At the RPBE//r2SCAN+rVV10 level, the etch step (*NH)SiF2(CH3) + H2O(g) → *NH2 + SiF2(CH3)(OH)(g) (H2O breaking the last Si-N back bond) on single-silanol-terminated (101) surface of α-cristobalite SiO2 with a hydroxyl density of 4.9 nm⁻² (cell area 1.63 nm²) (remark: not checked against measurements) shows an adsorption energy ΔE_ads of the unreacted species (more negative = more strongly bound) of -0.29 eV, an overall reaction energy (isolated reactants to isolated products) of -0.47 eV, an E(adsorbed products) − E(separated reactants) of -0.38 eV and an E_des of the gaseous product of -0.09 eV.

According to RPBE//r2SCAN+rVV10, the etch step (*Ge)(*GeH)2GeF + HF(g) → (*GeH)2GeF2 + *GeH (HF breaking the Ge-Ge back bond) on Ge(110), with one H on each top Ge atom (1.36 nm² cell) (remark: not checked against measurements) has an adsorption energy ΔE_ads of the unreacted species (more negative = more strongly bound) of -0.18 eV and a ΔE (separated reactants → product) of 0.15 eV.

At the rev-vdW-DF2//r2SCAN+rVV10 level, the reaction Si-H* + B(OiPr)3 → Si-B(OiPr)2* + iPrOH (ligand exchange on a hydrogen-ended surface) on Si(100)-(2×1), with one H on each dimer atom (1.18 nm² cell) (remark: not checked against measurements) shows a binding energy of the reactant to the surface (negative if bound) of -0.61 eV, an overall reaction energy ΔE (isolated reactants → isolated products) of 0.94 eV, a ΔE_rxn (separated reactants → separated products, best site found) of 0.88 eV, a ΔE_rxn from separated reactants to products still adsorbed on the surface of 0.71 eV and an energy required to desorb the gaseous product of 0.23 eV.